Calculated properties

Crystal; Space group; Case; Method; Remark; Result; observed
As3PSn4; Pm-3m; neutral arsenic-on-tin antisite defect (next to 6 As), 32-site supercell; PBE; -; "average outward relaxation of the first-neighbor shell around the defect -0.074 Å; maximum host-atom displacement Δr_max 0.160 Å"; -
(100)-oriented Al3Cu3Ru4 surface; C2/m; 7.3-Å-thick slab; PBEsol; doubtful: the cells may differ in a second way, such as a distortion that only some of them made, so their differences needn't come from the stated change; work function 4.1 eV; -
(110)-oriented AlNiRuTa surface; P4mm; 4.3-Å-thick slab; PBE; -; "average nearest-neighbour interatomic distance 2.503 Å; slab thickness between the outermost nuclei 2.392 Å; shortest interatomic distance 2.486 Å"; -
(110)-oriented zinc blende AlP surface; -; 5.8-Å-thick slab; HSE06; -; computed band-gap energy 1.1 eV; bulk AlP (zincblende, F-43m): band gap 2.45 eV (298 K, indirect)